First-principles data

gaseous W(OSi(CH3)(OSiH3)2)Cl4
functional: ωB97X-D3(BJ)
molecular dipole moment: 3.82 D

gaseous MoF5(OEt)
functional: PBE0-D3(BJ)
dipole moment μ: 5.18 D
E(HOMO): -10.22 eV
computed ΔE_HOMO-LUMO: 5.67 eV
vibrational zero-point energy: 217.8 kJ mol⁻¹
molar entropy under standard conditions of pressure, 298 K: 444 J/(mol K)
ω of the strongest IR band (harmonic): 713 cm-1

gaseous [AlMe2Cl]2, name: chlorodimethylaluminium dimer
functional: ωB97M-V without VV10//ωB97X-D3(BJ)
molecular dipole moment: 0.00 D

gaseous SiClI3
functional: PBE0-D3(BJ)
permanent dipole moment: 0.42 D
HOMO energy (E_HOMO): -7.75 eV
computed E_LUMO − E_HOMO: 5.38 eV
E_ZPE: 12.8 kJ mol⁻¹
molar entropy in the standard state at 298 K: 398 J/(mol K)

gaseous Co(CO)3, name: tricarbonylcobalt
functional: ωB97M-V without VV10//ωB97X-D3(BJ)
molecular dipole moment: 0.01 D

gaseous Co(C8H12P)(C8H12) (C8H12P has SMILES Cc1[p-]c(C)c(C)c1C, C8H12 has SMILES CC1=C(C)C(C)=C1C), from the crystal with space group P21/c, 4 formula units per primitive cell
functional: rev-vdW-DF2
molecular dipole moment: 2.37 D
mean Co-P bond length: 2.272 Å
mean Co-C bond length: 2.020 Å

gaseous RhF5I
functional: ωB97X-D3(BJ)
remark: spin-contaminated; a ground state's spin is unsure
molecular dipole moment: 6.47 D

gaseous tBu-amd, name: the neutral radical of the N,N'-di-tert-butylacetamidinato ligand
functional: ωB97M-V without VV10//ωB97X-D3(BJ)
molecular dipole moment: 1.94 D

gaseous SiCl(OEt), name: chloro(ethoxo)silicon
functional: ωB97M-V without VV10//ωB97X-D3(BJ)
molecular dipole moment: 1.76 D

gaseous GeH2Me2, name: dimethylgermane
functional: ωB97M-V without VV10//ωB97X-D3(BJ)
molecular dipole moment: 0.67 D

gaseous Y(SiH3)Cl2
functional: ωB97X-D3(BJ)
molecular dipole moment: 0.87 D

gaseous NbH(OEt)4
functional: PBE0-D3(BJ)
dipole moment μ: 1.78 D
E(HOMO): -7.20 eV
computed ΔE_HOMO-LUMO: 6.45 eV
vibrational zero-point energy: 758.9 kJ mol⁻¹
molar entropy under standard conditions of pressure, 298 K: 601 J/(mol K)
ω of the strongest IR band (harmonic): 1162 cm-1

gaseous CBrI2, name: bromodiiodomethyl radical
functional: ωB97M-V without VV10//ωB97X-D3(BJ)
molecular dipole moment: 0.32 D

two-atom system of uncharged B and Se in free space, lowest state found, positive when the dipole vector (− to +) points toward Se
functional: scalar-relativistic r2SCAN
dipole moment at a separation of 1.4 Å: 0.29 D
dipole moment at a separation of 1.5 Å: 0.08 D

gaseous Zr(OH)2
functional: PBE0-D3(BJ)
remark: a ground state's spin is unsure
dipole moment μ: 1.82 D
E(HOMO): -4.60 eV
computed ΔE_HOMO-LUMO: 3.09 eV
vibrational zero-point energy: 65.7 kJ mol⁻¹
molar entropy under standard conditions of pressure, 298 K: 297 J/(mol K)
ω of the strongest IR band (harmonic): 3994 cm-1

gaseous PtH(NH2)Cl2(CO)
functional: ωB97X-D3(BJ)
molecular dipole moment: 1.08 D

gaseous V(OMe)2, name: dimethoxovanadium
functional: ωB97M-V without VV10//ωB97X-D3(BJ)
molecular dipole moment: 0.02 D

gaseous GeF4(NH3), name: amminetetrafluorogermanium
functional: ωB97M-V without VV10//ωB97X-D3(BJ)
molecular dipole moment: 6.46 D

gaseous Rh(OAc), name: (acetato)rhodium
functional: ωB97M-V without VV10//ωB97X-D3(BJ)
molecular dipole moment: 2.34 D

an isolated pair of neutral O and Mn atoms, lowest electronic state found, positive if the Mn end is positive
functional: scalar-relativistic r2SCAN
dipole moment at a separation of 0.125 Å: -0.29 D
dipole moment at a separation of 0.15 Å: 0.10 D
dipole moment at a separation of 0.2 Å: -0.28 D
dipole moment at a separation of 0.25 Å: 0.50 D
dipole moment at a separation of 0.3 Å: 0.45 D
dipole moment at a separation of 0.35 Å: -0.01 D

gaseous ZnCl(OMe)
functional: PBE0-D3(BJ)
dipole moment μ: 1.52 D
E(HOMO): -7.79 eV
computed ΔE_HOMO-LUMO: 6.45 eV
vibrational zero-point energy: 111.8 kJ mol⁻¹
molar entropy under standard conditions of pressure, 298 K: 329 J/(mol K)
ω of the strongest IR band (harmonic): 1133 cm-1

gaseous TiH(OMe)3
functional: PBE0-D3(BJ)
dipole moment μ: 2.70 D
E(HOMO): -7.74 eV
computed ΔE_HOMO-LUMO: 7.01 eV
vibrational zero-point energy: 345.5 kJ mol⁻¹
molar entropy under standard conditions of pressure, 298 K: 454 J/(mol K)
ω of the strongest IR band (harmonic): 1208 cm-1

two-atom system of uncharged Si and Rb in free space, lowest state found, positive when the dipole vector (− to +) points toward Rb
functional: scalar-relativistic r2SCAN
dipole moment at a separation of 1.1 Å: 4.57 D
dipole moment at a separation of 1.2 Å: 4.77 D
dipole moment at a separation of 1.3 Å: 5.09 D
dipole moment at a separation of 1.4 Å: 5.45 D
dipole moment at a separation of 1.5 Å: 5.79 D
dipole moment at a separation of 1.6 Å: 6.09 D

two-atom system of uncharged Co and Pt in free space, lowest state found, positive when the dipole vector (− to +) points toward Pt
functional: scalar-relativistic r2SCAN
dipole moment at a separation of 0.35 Å: 0.17 D
dipole moment at a separation of 0.4 Å: 1.98 D
dipole moment at a separation of 0.45 Å: 3.05 D
dipole moment at a separation of 0.5 Å: 3.78 D
dipole moment at a separation of 0.6 Å: 0.73 D
dipole moment at a separation of 0.7 Å: 0.22 D

gaseous ZnF(NH2), name: amidofluorozinc
functional: ωB97M-V without VV10//ωB97X-D3(BJ)
molecular dipole moment: 2.60 D

gaseous InBr3(OH2)
functional: PBE0-D3(BJ)
dipole moment μ: 3.76 D
E(HOMO): -8.32 eV
computed ΔE_HOMO-LUMO: 6.00 eV
vibrational zero-point energy: 71.3 kJ mol⁻¹
molar entropy under standard conditions of pressure, 298 K: 432 J/(mol K)
ω of the strongest IR band (harmonic): 485 cm-1

an isolated pair of neutral Mg and I atoms, lowest electronic state found, positive if the I end is positive
functional: scalar-relativistic r2SCAN
dipole moment at a separation of 0.5 Å: -0.57 D
dipole moment at a separation of 0.6 Å: 3.43 D
dipole moment at a separation of 0.7 Å: 3.11 D
dipole moment at a separation of 0.8 Å: 3.38 D
dipole moment at a separation of 0.9 Å: 2.94 D
dipole moment at a separation of 1 Å: 2.55 D

gaseous BF3(NHMe2)
functional: PBE0-D3(BJ)
dipole moment μ: 6.18 D
E(HOMO): -9.72 eV
computed ΔE_HOMO-LUMO: 9.13 eV
vibrational zero-point energy: 288.2 kJ mol⁻¹
molar entropy under standard conditions of pressure, 298 K: 357 J/(mol K)
ω of the strongest IR band (harmonic): 904 cm-1

gaseous WF4(OH)2
functional: PBE0-D3(BJ)
dipole moment μ: 3.03 D
E(HOMO): -10.68 eV
computed ΔE_HOMO-LUMO: 7.11 eV
vibrational zero-point energy: 96.2 kJ mol⁻¹
molar entropy under standard conditions of pressure, 298 K: 399 J/(mol K)
ω of the strongest IR band (harmonic): 686 cm-1

gaseous HfF2(OH)2, name: difluorodihydroxohafnium
functional: ωB97M-V without VV10//ωB97X-D3(BJ)
molecular dipole moment: 3.36 D

gaseous P(OEt)2, name: diethoxophosphorus
functional: ωB97M-V without VV10//ωB97X-D3(BJ)
molecular dipole moment: 2.27 D

gaseous MoO2(OSiBr(OSiH3)2)Br
functional: ωB97X-D3(BJ)
molecular dipole moment: 2.09 D